vacancy-ordered double perovskite Rb2PdBr6 in Fm-3m, (110) surface, 7.3 Å film by r²SCAN+D3(BJ)-ATM -> CBM depth below vacuum 5.7 eV
Cr1 N1 Si1 Ti1 in R3m, (11-20)-oriented surface, 5.8 Å film by GGA-PBEsol -> surface energy 2.0 J/m2